Simulation summary

## Y4Sc3 [C2/m]
r2SCAN results
ρ × λ (worst axis): 65.1 ×10⁻¹⁶ Ω m²

## Sc2HfRh3Ge3 [Amm2]
r2SCAN results
unscreened Drude plasma energy: 3.89 eV
minimum unscreened plasma energy over polarizations: 1.84 eV
lowest volume plasmon energy E_p: 17.72 eV
α_s (opaque sample): 47 %
luminous transmittance of a 10 nm thick film: 28 %
spectral width of the indefinite-permittivity range: 0.50 eV

## Hf2GaAl6 [C2/m]
r2SCAN results
hafnium electric field gradient (V_zz): -11.7 ×10²¹ V/m²
quadrupole asymmetry parameter for hafnium: 0.64
magnitude of C_Q(Hf): 952 MHz
frequency of the uppermost Hf NQR line: 195 MHz
gallium electric field gradient (V_zz): 11.7 ×10²¹ V/m²
quadrupole asymmetry parameter for gallium: 0.04

## Sc4Ru3Ag [P4/mmm]
r2SCAN results
unscreened Drude plasma energy: 4.52 eV
minimum unscreened plasma energy over polarizations: 4.35 eV
lowest volume plasmon energy E_p: 10.95 eV
plasmonic FOM (−Re ε/Im ε) at 633 nm: 0.22
α_s (opaque sample): 42 %
luminous transmittance of a 10 nm thick film: 33 %

## AgSeS [P2/m]
r2SCAN results
N_4d(E_F) of Ag in states/(eV·Ag atom): 0.22
N_4p(E_F) of Se in states/(eV·Se atom): 0.48
N_3p(E_F) of S in states/(eV·S atom): 0.56

## Cu5Ge2 [Cmcm]
r2SCAN results
C44: 13.3 GPa
C55: 51.3 GPa
C66: 13.3 GPa

## Sr3LaTe4 [Cmmm]
r2SCAN+rVV10 results
E_f: -1.96 eV/atom

## MgCoSi3 [Cmmm]
r2SCAN results
N_3d(E_F) of Co in states/(eV·Co atom): 0.77
N_3p(E_F) of Si in states/(eV·Si atom): 0.28